* clean TiN(100) surface, reaction [C6H6N]* + WCl5 → Cl* + [C6H6N]WCl4 at a full inhibitor layer of aniline (bound by aniline → C6H6N* + ½ H2; 4.5 per nm²), 1.78 nm² supercell, gas pressure 10 Pa: transition-state theory on optB88-vdW//r2SCAN+rVV10 (remark: not checked against measurements; in the adsorbed product the ligand only bridges to the surface; the separated products may be too high; with estimated vibrations) log10 of the rate coefficient for desorption of the gaseous product in s⁻¹ at 400 °C 11.0
* amorphous HfO2 with 6.7 OH per nm², reaction O-H* + Hf(NMe2)4 → O-Hf(NMe2)3* + HNMe2 (Hf(NMe2)4 = tetrakis(dimethylamido)hafnium) at a full inhibitor layer of 1-hexyne (bound by BuCCH + OH* → C6H9* + H2O; 5.0 per nm²), less one molecule per cell,, 1.19 nm² cell, gas at 10 Pa: transition-state theory on rev-vdW-DF2//r2SCAN+rVV10 (remark: not checked against measurements; a surface atom is drawn up, over an unknown barrier; an unconfirmed saddle; one patch of a glass that a learned potential made; the separated products may be too high; with estimated vibrations) log10 of net reaction events per site per second at 150 °C, disregarding competing reactions -18.8, log10 of net reaction events per site per second at 250 °C, disregarding competing reactions -16.2, log10 of net reaction events per site per second at 350 °C, disregarding competing reactions -14.5
* pristine Ru(0001), reaction TiCl4 → TiCl3* + Cl* at a full inhibitor layer of acetic acid (bound by AcOH → C2H3O2* + ½ H2; 7.6 per nm²), less one molecule per cell,, 1.57 nm² supercell, gas pressure 10 Pa: transition-state theory on rev-vdW-DF2//r2SCAN+rVV10 (remark: not checked against measurements; an inhibitor lifts off the surface, over an unknown barrier; from a constrained structure, not a true saddle; includes a rearrangement of the surface; the top may be a constrained point on the way into the layer; with estimated vibrations) common logarithm of the forward reaction rate coefficient (per second, from the adsorbed state) at 250 °C 3.4
* pristine W(110), reaction Ru(tmm)(CO)3 → C7H5O3Ru* + H* (by C-H scission; Ru(tmm)(CO)3 = tricarbonyl(trimethylenemethane)ruthenium) at a full inhibitor layer of aniline (bound by aniline → C6H6N* + ½ H2; 2.7 per nm²), slab cell with a surface area of 1.48 nm²: optB88-vdW//r2SCAN+rVV10 (remark: not checked against measurements) reaction energy to the adsorbed products, relative to the separated reactants 0.49 eV
* non-crystalline SiO2 with 4.1 surface OH groups per square nanometer, reaction O-H* + Ni(dmap)2 → O-Ni(dmap)* + Hdmap (Ni(dmap)2 = bis(1-dimethylamino-2-propoxo)nickel), 1.45 nm² supercell, gas pressure 10 Pa: transition-state theory on HSE06-D3(BJ)//r2SCAN+rVV10 (remark: r2SCAN+rVV10 missed its lab check on sticking probabilities; a spin crossing wasn't calculated; a structure isn't fully relaxed; an unconfirmed saddle; its electronic state is in doubt; one patch of a glass that a learned potential made; the path was followed in a higher electronic state; the slab has a lower form; with estimated vibrations) Arrhenius activation energy at 250 °C, relative to the adsorbed state 0.29 eV, common logarithm of the forward reaction rate coefficient (per second, from the adsorbed state) at 250 °C 7.0, log10(k_−1/s⁻¹) for the reverse step at 250 °C 6.2, log10 of the reactive sticking coefficient at 250 °C 0.0
* bare Cu(111), reaction AlHMe2 → AlMe2* + H* (AlHMe2 = hydridodimethylaluminium) at a full inhibitor layer of butanethiol (bound by BuSH → C4H9S* + ½ H2; 6.1 per nm²), 1.48 nm² cell: r2SCAN+rVV10 (remark: not checked against measurements; the top may be a constrained point on the way into the layer) transition-state energy referenced to the reactants at infinite separation 1.79 eV